Calculated properties

rhombohedral potassium metaniobate, substitutional Sc impurity at the K site, 1/7 substitution; hybrid DFT (HSE06); calculated maximum bandgap in the neighbourhood of the Fermi energy 3.196 eV; calculated energy of the lowest unoccupied state relative to the highest occupied state 0.000 eV
Br1 Cl2 Rb1 (P63/mmc, #194), substitutional Se impurity at the Br site, 1/8 substitution; DFT-PBEsol; calculated maximum bandgap in the neighbourhood of the Fermi energy 1.403 eV; calculated energy of the lowest unoccupied state relative to the highest occupied state 0.000 eV
strontium silver gold oxide (Sr2AgAuO4) (C2/m, #12), neutral interstitial F, periodic cell with 24 atoms; B3LYP (remark: doubtful: the moment doesn't fit the electron count, so bands are partly filled on this k-mesh); calculated maximum bandgap in the neighbourhood of the Fermi energy 1.952 eV; calculated energy of the lowest unoccupied state relative to the highest occupied state 0.000 eV; cell spin magnetic moment 0.750 Bohr magnetons; largest atomic spin magnetic moment 0.099 Bohr magnetons
SnC (P3m1); HSE06@PBE; calculated maximum bandgap in the neighbourhood of the Fermi energy 1.541 eV; calculated energy of the lowest unoccupied state relative to the highest occupied state 1.541 eV